Calculated properties

gas-phase dissociative ionization e⁻ + MoCl3(OiPr) → MoCl3⁺ + OiPr + 2 e⁻ / r2SCAN-D4//ωB97X-D3(BJ) (remark: not checked against measurements) / thermochemical threshold at 0 K: 12.26 eV
gas-phase electron-impact dissociative ionization e + CoOBr → CoO⁺ + Br + 2e / B2GP-PLYP-D3(BJ)//ωB97X-D3(BJ) (remark: not checked against measurements) / thermochemical threshold at 0 K: 12.23 eV
gas-phase dissociative ionization e⁻ + BMe2(NMe2) → BMe(NMe2)⁺ + CH3 + 2 e⁻ / ωB97M-V//ωB97X-D3(BJ) (remark: not checked against measurements) / thermochemical threshold at 0 K: 9.94 eV
the gas-phase dissociative electron attachment e⁻ + GeMeBr3 → GeBr3 + CH3⁻ / ωB97M-V//ωB97X-D3(BJ) (remark: not checked against measurements) / thermochemical threshold at 0 K: 3.12 eV